Crystal  Symmetry  Case  Method  Result
GeO8Si3  Cmmm, #65  with the lattice vectors of SnSi3O8  PBEsol  mean nearest-neighbor separation 1.825 Å; Ge-site bond length averaged over the 6 nearest neighbours 1.924 Å
Ca2PtRhSi2  P21/m, #11  -  r2SCAN  electronic density of states near the Fermi level (within about 0.4 eV) 0.514 states/eV per atom
WCu7  Fm-3m  on the lattice of WRh7  PBEsol  bulk modulus K 86 GPa
Hf2Br5Cl  Amm2  -  HISS  computed bandgap energy 1.06 eV